Calculated properties

D03 Ta3W was studied in hybrid DFT (HSE06), where its V/N equals 17.4 Å3/atom.
cubic Rb2SrOsO6 [No. 225] (at the lattice parameters of K2SrOsO6) was studied in MACE-MPA-0 (machine-learned potential), where its lowest optical-branch frequency at the BZ center (negative for an imaginary mode) equals 37.75 cm^-1.
MgCeCo2P2 [P-3m1] was studied in BEEF-vdW, where its DOS near E_F (about ±0.2 eV) equals 1.563 states/eV per atom.
monoclinic MgPb2SnS4 [No. 10] (uniaxial [100] strain of +2.4%) was studied in DFT (PBEsol), where its E_strained − E_unstrained equals 2.491 meV/atom and its uniaxial stress σ (positive in tension) equals 1.424 GPa.
orthorhombic Ta3GaB3 [No. 44] was studied in DFT (r2SCAN), where its DOS near E_F (about ±0.4 eV) equals 0.336 states/eV per atom and its maximum zone-centre vibrational frequency of the computational cell equals 705.1 cm^-1.
Within DFT (r2SCAN), monoclinic CaHfGeO5 [No. 15] (+2% equibiaxial strain in (001)) is found to have an E_strained − E_unstrained of 6.924 meV/atom and a mean in-plane stress (negative in compression) of 4.069 GPa.
Within DFT-LDA, BAl3P3As [Pm] is found to have a m_h* (harmonic average over directions) of 0.363 mₑ, a Voigt–Reuss–Hill shear modulus of 55.73 GPa, a Hill-averaged Young's modulus of 139.7 GPa, a Voigt-Reuss-Hill Poisson ratio ν_VRH of 0.253 and an empirically predicted hardness H_V of 8.415 GPa.
cubic AgInC4N4 [No. 215] (external pressure of 1.5 GPa) was studied in hybrid DFT (HSE06), where its calculated lowest direct bandgap equals 5.715 eV.